Calculations on the band of the Si-Ge stretch of GeH3 bonded to Si (mixed with the motion of the slab's own bonds; one mode per cell) at the reacting site after the step GeH4(g) → GeH3* + H* (at the two atoms of one dimer (bare Si and bare Sn)) on clean (2 × 1) Si(001) surface (in-plane cell area of 2.4 nm²) with r²SCAN+rVV10 (remark: the product may have lower forms; less sure, as it couples to atoms that were held) yield a relative contribution of the named vibration to the band of 58 %. With HSE06 ΔSCF on r²SCAN+rVV10 geometries, we obtain for a Si atom (in H3O2Si; bonded to 2 H and O, and to O of the surface) of the adsorbed product of the step O-SiH3* + H2O2 → O-SiH2(OOH)* + H2 (earlier: SiH3(NiPr2) binds at O-H and loses NiPr2 as HNiPr2) on α-cristobalite SiO₂(101) with 4.9 Q³ silanols/nm² (adsorbed at a surface density of 0.61 × 10¹⁴ per cm²) (remark: its lab check passed, but had no case like this; the product may have lower forms) a binding energy Eb of the silicon 2p3/2 level with respect to the vacuum level of the surface without adsorbates (calibrated to one measured line) of 107.85 eV and a binding energy offset of the silicon 2p3/2 photoemission peak from the substrate's own peak of -0.84 eV. Calculations on adsorbed AlI₃ on the Al-terminated ZrAl₃(110) slab in the D0₂₃ structure with RPBE//rev-vdW-DF2 (remark: the same calculation in rev-vdW-DF2 missed its lab check; some starts fell apart, so it may be short-lived) yield an adsorption energy, with more negative values meaning stronger binding of -1.51 eV and a formation energy, ΔE_form, using solid Al, HI gas and H₂ gas as references of -4.18 eV. With HSE06, we obtain for Si on Hf's site next to interstitial H in HfO2 (space group Pca21) (charge 0, spin 1/2, about C1 symmetry, nucleus: H with 1 O at 1.00 Å and 1 Hf at 2.57 Å, part of the defect, 1.88 Å from the atom with the most spin) (remark: this charge is never the stable one; the electron may be partly the host's own) an isotropic ¹H HFCC a_iso of -5.00 MHz, a T(¹H) (A∥ = A_iso + 2T) of 36.1 MHz, an atomic spin population (Voronoi partitioning) of 0.221 electrons, a spin-up minus spin-down s occupation in the atom's PAW sphere of 0.001 electrons and a p-orbital spin population in the atom's PAW sphere of 0.021 electrons. With ωB97M-V//r²SCAN+rVV10, we obtain for the reaction O-H* + Ta(NMe2)5 → O-Ta(NMe2)4* + HNMe2 (first ligand exchange) on hydroxylated monoclinic ZrO₂(-111) with 2.3 terminal OH, 2.3 bridging OH and 2.3 H₂O per nm² (A = 1.33 nm² per surface cell) (remark: r2SCAN+rVV10 missed its lab check on barriers) a ΔE‡ (from the adsorbed state) of 0.09 eV, an apparent barrier referenced to separated reactants of -0.93 eV and a reverse barrier from the adsorbed products of 0.59 eV. Calculations on Hf(NH₃)F₂* → Hf(NH₃)F* + F* on Hf/N-terminated HfN(100) with harmonic transition-state theory on rev-vdW-DF2 (remark: this method missed its lab check on barriers) yield a lg(k_fwd/s⁻¹) at 200 °C of -2.2, a lg(k_fwd/s⁻¹) at 300 °C of 0.2, a lg(k_fwd/s⁻¹) at 400 °C of 1.8 and a log10 of the reverse rate constant in s⁻¹ at 300 °C, per site at unit coverages of 8.4. Calculations on a single Mn adatom on Cu(110) under 3% of biaxial tension with transition-state theory on PBEsol with r²SCAN+rVV10's prefactor (remark: not checked against measurements; the adatom is metastable, as it's lower once it enters or rearranges the surface) yield a k_hop per path along the easiest direction (T = 25 °C) of 8.9e+09 s⁻¹, a k_hop per path along the easiest direction (T = 100 °C) of 2.6e+10 s⁻¹ and a k_hop per path along the easiest direction (T = 250 °C) of 8.7e+10 s⁻¹. With r²SCAN on an unrelaxed geometry taken from a crystal, we obtain for gaseous Y(C9H15O2)3(phen) (C9H15O2 has SMILES CC(C)C(=O)C=C([O-])C(C)C) (from the solid, SG P21/c, 4 formula units in the primitive cell, packing transferred from the Dy analogue (hypothetical)) a relative energy of S = 1, referenced to S = 0 of 274 kJ mol⁻¹. With r²SCAN+rVV10 on rev-vdW-DF2 geometries, we obtain for an ordered monolayer of the thiol C6H6S (R-SH → RS* + H*, R = phenyl, H* on a surface anion) on bare wurtzite ZnO(10-10) (molecules packed at 3.98 per nm², 2 to a cell) (remark: not checked against measurements) an energy of reaction per attached molecule starting from the unfunctionalised substrate and the gas (negative if downhill) of -2.31 eV. With PBEsol on HSE06 geometries, we obtain for C on N's site next to C on N's site in wurtzite AlN (space group P63mc) (charge +1, spin 1/2, about Cs symmetry, nucleus: Al with 4 N at 1.88 to 1.90 Å, 4.92 Å from the atom with the most spin, mean of 2 alike) (remark: this charge is never the stable one) a ²⁷Al CQ of 1.64 MHz and an atomic spin population (Voronoi partitioning) of 0.003 electrons. Calculations on S at the CSL interface of Mo(110) with two graphene layers (solute density one per 1.12 nm², 16:22 coincidence cell, 6.2° rotation, graphene strained by -0.1% and -2.6%) with RPBE+D4 (remark: the same calculation in r2SCAN missed its lab check; an idealized interface, with no sites tried inside the graphene; its dispersion energy is unsure; its electronic state is unsure) yield a change in Griffith work of interfacial separation per solute atom (Rice-Wang, negative if embrittling), solute on the molybdenum fracture surface of -1.53 eV. Calculations on an O atom (bonded to 3 Ga; 3.97 Å from the defect) at an O vacancy with two H 4.2 and 7.2 Å away (charge +2; as one H on metal and a hydroxyl; the missing O was bonded to 3 Ga; the metals nearest to the vacant site are Ga at 1.9 Å, Ga at 2.2 Å, Ga at 2.3 Å, Ga at 3.0 Å and Ga at 3.0 Å) in amorphous In-Ga oxide (In:Ga = 1:5) with r2SCAN (remark: not checked against measurements; a learned potential made the glass; without the cell's charged background, about 0.2 eV higher per unit of positive charge; with the core hole its sign may differ) yield an initial-state ΔBE(O 1s) vs. the O mean in the defect-free film of -1.03 eV and an initial-state O 1s core-level binding energy shift relative to the same atom in the defect-free structure of 0.22 eV. Calculations on CH₃CH(CH₃)O* → CH₃C(CH₃)O* + H* on Si/Ti-terminated Ti₅Si₃(0001) with rev-vdW-DF2 (remark: not checked against measurements; the program warned about an electronic state) yield a ΔE of reaction with adsorbates at infinite separation of -0.48 eV. With B2GP-PLYP-D3(BJ)//ωB97X-D3(BJ), we obtain for the gas-phase dissociative ionization e⁻ + Ti(NCO)(NMe2)3 → Ti(NMe2)3 + NCO⁺ + 2 e⁻ (remark: not checked against measurements) a thermodynamic threshold energy at 0 K of 17.04 eV. With r²SCAN+rVV10, we obtain for a 3-atom Bi cluster on Ru(0001), with a full layer of H in fcc hollows (lowest flat-lying form) a minimum Bi–Bi distance within the cluster of 3.25 Å, a shortest adsorbate–Ru(surface) distance of 2.70 Å, a cluster charge by Bader (QTAIM) partitioning of 0.93 e, a net spin magnetization of the cluster by Hirshfeld partitioning of 0.0 μ_B and a binding energy of the cluster to the surface, relative to the free cluster in the same frozen geometry (positive if bound) of 5.04 eV. With G0W0@ωB97X-D3(BJ)//ωB97X-D3(BJ), we obtain for gaseous Sc(NMe2)3 (name: tris(dimethylamido)scandium) (remark: not checked against measurements) a binding energy of occupied level 1, counted from the highest, with levels of like energy grouped of 7.8 eV, a binding energy of occupied level 2, counted from the highest, with levels of like energy grouped of 8.0 eV, a binding energy of occupied level 3, counted from the highest, with levels of like energy grouped of 10.5 eV, a binding energy of occupied level 4, counted from the highest, with levels of like energy grouped of 10.9 eV, a binding energy of occupied level 5, counted from the highest, with levels of like energy grouped of 12.4 eV and a binding energy of occupied level 6, counted from the highest, with levels of like energy grouped of 12.8 eV. With PBEsol ΔSCF on r²SCAN+rVV10 geometries, we obtain for an N atom (bonded to 2 C and Si, and to Ga of the surface) of intact adsorbed SiH(NMe2)3 on bare (110) face of GaAs (adsorbed at a surface density of 0.74 × 10¹⁴ per cm²) (remark: not checked against measurements) a N 1s CLS (ref.: N bonded to 2 C and Si in SiH(NMe2)3 gas) of 0.50 eV. Calculations on antipolar orthorhombic Pbca ZrO₂ with a lanthanum cation fraction of 12.5% and a compensating oxygen-vacancy concentration of 3.12% of O sites (epitaxially strained to the (111) plane of the polar phase at +2% biaxial strain, in its own lowest-energy orientation, single Zr₂₈La₄O₆₂ SQS) with LDA (remark: not checked against measurements) yield a pseudocubic short-axis length of 5.132 Å, an intermediate pseudocubic lattice parameter of 5.157 Å and a longest pseudocubic axis of 5.239 Å. With r2SCAN, we obtain for an In atom (bonded to 5 O; to 6 O without the defect; 2.82 Å from the defect) at an O vacancy (charge +2; the missing O was bonded to 3 In and 1 Ga; nearest metals Ga at 2.0 Å, In at 2.3 Å, In at 2.7 Å, In at 2.8 Å and In at 3.1 Å) in amorphous In-Ga oxide (In:Ga = 3:1) (remark: not checked against measurements; a learned potential made the glass; without the cell's charged background, about 0.2 eV higher per unit of positive charge; with the core hole its sign may differ) an initial-state ΔBE(In 1s) vs. the In mean in the defect-free film of 0.20 eV and an initial-state In 1s core-level binding energy shift relative to the same atom in the defect-free structure of 0.12 eV. With r2SCAN, we obtain for an Ta atom inserted into amorphous SiO₂ (net charge 0, mean of the cells) (remark: not checked against measurements; a learned potential made the glass; a lower path may be missing) an activation barrier for moving 10 Å from the ground-state site of 3.71 eV. Calculations on polar o-ZrO₂ with 12.5% of the cations replaced by Y and 3.12% of the O sites left vacant as compensation (film orientation (001), -2% biaxial strain, Zr₂₈Y₄O₆₂ simulation cell, one quasi-random structure) with r2SCAN (remark: not checked against measurements; a more distorted form of the stress-free polar phase is lower) yield a mean optical dielectric constant of 4.84. With r2SCAN, we obtain for substitutional copper on the aluminum site (Cu_Al) in cubic IrAl (space group Pm-3m, cubic) (remark: not checked against measurements; the ideal crystal is unstable in this method; may not be converged with the cell's size) a Cu impurity formation energy, referenced to bulk Cu and bulk Al of 1.28 eV. Calculations on CH3CH2CH2 adsorbed on Si-terminated ZrSi2(021) (axes c < a < b) with optB88-vdW//rev-vdW-DF2 (remark: the same calculation in rev-vdW-DF2 missed its lab check) yield a formation energy with CH₄(g) and H₂(g) as reference states of 0.81 eV. With DD-PBE0 on HSE06 geometries, we obtain for substitutional technetium on the titanium site (Tc_Ti) in rutile (TiO₂) (charge -1, spin 1, about D2h symmetry, nucleus: Ti with 6 O at 1.92 to 1.98 Å, 3.6 Å from the atom with the most spin, mean of 4 alike) (remark: not checked against measurements) a ⁴⁷Ti quadrupolar coupling constant of 12.3 MHz. Calculations on the band of the antisymmetric N-H stretch of NH2 bonded to Si (one mode per cell) at the reacting site after the step N-H* + HfI4 → N-HfI3* + HI on β-Si₃N₄(0001) with surface densities of 6.0 nm⁻² for NH₂ and 6.0 nm⁻² for NH (in-plane cell area of 1.5 nm²) with PBEsol (remark: not checked against measurements; the product may have lower forms; rough, from few k-points) yield a sum of the two in-plane components of the infrared intensity per cell of 54 km/mol. With rev-vdW-DF2, we obtain for Al(CH3CH(CH2)CH3)3 adsorbed on Al/Sc-terminated Al3Sc(111) precovered with 5.4 I per nm² (in-plane cell area 2.03 nm²) a longest Al–C bond in the adsorbed species of 2.00 Å and a longest C-C bond length in the adsorbate of 1.54 Å. Calculations on a Cl atom (bonded to Ga of the surface; accepting an H bond from O) of reacted SiMe3Cl (split into C3H10OSi (with OH from the slab, with no bond to the surface) and Cl (on Ga)) on GaN(0001) with its top Ga layer fully capped by OH and H₂O in a 3:1 ratio (adsorbed at a surface density of 0.95 × 10¹⁴ per cm²) with HSE06 ΔSCF on r²SCAN+rVV10 geometries (remark: not checked against measurements; the slab has an unscreened polarization field; the surface is metastable, as it has a lower form; other products may be lower) yield a Cl 2p3/2 XPS chemical shift from Cl bound to Si in gas-phase chlorotrimethylsilane (TMSCl) of -1.76 eV. With r²SCAN on HSE06 geometries, we obtain for the fluorine–magnesium complex (F_O–Mg_Al) in α-Al₂O₃ (charge +1, spin 1/2, about C1 symmetry, nucleus: O with 3 Al at 1.88 to 2.08 Å and 1 Mg at 2.22 Å, with the most spin) (remark: HSE06, which gave the structure, may spread the hole too far; in a test radical the isotropic part was over 25% off the all-electron value) a ¹⁷O A_iso of -75.0 MHz and an anisotropic ¹⁷O hyperfine coupling constant b (A∥ = a + 2b) of -88.3 MHz. Calculations on Ge–Si bond cleavage in GeH₂(OH)-SiH₃ (a cluster model of SiGe) by HF together with H₃O⁺ in aqueous solution (3 extra explicit H2O, [preassociated etchant] = 1 M, direct route, no adduct) with LC-ωPBE-D3(BJ)/SMD//B3LYP-D4 (remark: this method missed its lab check) yield a G(TS) − G(separated reactants) for Ge–F bond making, Ge–Si bond breaking and 3 H transfers at 25 °C of 181.1 kJ mol⁻¹ and a Gibbs free energy of the product complex relative to the separated reactants at 25 °C of -10.4 kJ mol⁻¹. Calculations on an O atom (bonded to 3 Ga; 3.73 Å from the defect) at interstitial H (charge +1; as a hydroxyl; nearest metals Ga at 2.4 Å, Zn at 2.5 Å, Zn at 2.5 Å, Ga at 2.6 Å and Ga at 2.8 Å) in gallium zinc oxide (amorphous, 5 Ga per 1 Zn) with r2SCAN (remark: not checked against measurements; a learned potential made the glass; without the cell's charged background, about 0.2 eV higher per unit of positive charge; with the core hole its sign may differ) yield an initial-state ΔBE(O 1s) vs. the O mean in the defect-free film of -0.21 eV and an initial-state O 1s core-level binding energy shift relative to the same atom in the defect-free structure of 0.18 eV. Calculations on Zn on Si's site in zinc-blende SiGe (space group F-43m) (an ordered alloy, charge -1, spin 1/2, about Cs symmetry, nucleus: Ge with 4 Si at 2.40 to 2.41 Å, 3.89 Å from the atom with the most spin, mean of 2 alike) with DD-PBE0 on HSE06 geometries (remark: probably depends on the cell's size) yield an atomic spin population (Voronoi partitioning) of 0.027 electrons. Calculations on an ordered substitutional alloy with P occupying 1/16 of the Ge sites in Ge (space group Fd-3m, cubic) (modeled as electrically neutral Ge₁₅P in a R3m cell) with r2SCAN yield an average cell edge a reduced to the host unit cell of 5.682 Å.